[DFT (LDA)] Na3As-type lithium phosphide, +2% equibiaxial strain in (11-20): hole effective mass (harmonic mean over directions) = 0.581 m0
[SCAN] rock salt lead selenide, uniaxial ε_[001] = +4.5%, ε⊥ = 0: hole effective mass (harmonic mean over directions) = 0.140 m0, strain energy per atom = 20.34 meV per atom, σ_uniaxial (tensile > 0) = 4.513 GPa [lab value: unstrained PbSe (halite, Fm-3m): hole mass 0.34 m_e]
[DFT (LDA)] hexagonal GeSiC2 (space group P-6m2) (remark: doubtful): hole effective mass (harmonic mean over directions) = 0.479 m0
[DFT-PBEsol] CaZn2N2 (space group P-3m1): hole effective mass (harmonic mean over directions) = 0.281 m0
[DFT-r2SCAN] rock salt rubidium hydride: hole effective mass (harmonic mean over directions) = 0.990 m0
[PBE+D3(BJ)] zinc-blende CdTe (space group F-43m): hole effective mass (harmonic mean over directions) = 0.147 m0 [lab value: hole mass 0.66 m_e (zincblende)]
[DFT-PBEsol] beta-cristobalite SiO2 (space group I-42d), -2% uniaxial strain along [001]: hole effective mass (harmonic mean over directions) = 3.116 m0, strain energy per atom = 1.515 meV per atom, σ_uniaxial (tensile > 0) = -1.401 GPa
[DFT (LDA)] calcium oxide, uniaxial strain ∥ [111]: -0.8%: hole effective mass (harmonic mean over directions) = 0.814 m0
[DFT-PBE] alpha-quartz beryllium fluoride (space group P3_121) (remark: doubtful): hole effective mass (harmonic mean over directions) = 7.313 m0
[GLLB-SC] HgMgS2 (space group P3m1): hole effective mass (harmonic mean over directions) = 0.426 m0
[DFT-PBEsol] trigonal YScGaN3 (space group P3m1), -2.25% biaxial (0001) strain at constant perpendicular cell length: hole effective mass (harmonic mean over directions) = 0.602 m0, strain energy per atom = 19.58 meV per atom, half-trace of the in-plane stress tensor (compression negative) = -12.16 GPa
[DFT-PBEsol] wurtzite ZnO (space group P63mc): hole effective mass (harmonic mean over directions) = 0.391 m0 [lab value: hole mass 0.59 m_e (wurtzite)]